DFT results

Q: What does HSE06@PBE give for Tl3AsSe2S (Cm)?
A: The theoretical Eg is 1.19 eV.

Q: What does PBE give for AlGaN2 (Cm)?
A: The density is 4.624 g/cm^3, the mean nearest-neighbour distance is 1.919 Å, the cell parameter a is 11.65 Å, the lattice constant b is 3.174 Å, the c is 5.491 Å and the conventional unit-cell parameter β is 118.1 degrees.

Q: What does SevenNet-l3i5 (machine-learned potential) give for Au2Ag3Pd3In2 (Pm) (remark: doubtful: the cell and its end members may not have kept one structure)?
A: The alloy formation enthalpy from the R3m parent compounds AuAg3In and AuPd3In is -23.09 meV atom⁻¹.

Task: estimate the PBE result for TiCoSi (P-62m, no. 189).
Answer: density of states N(E) averaged over approximately EF ± 0.4 eV 0.731 states/eV per atom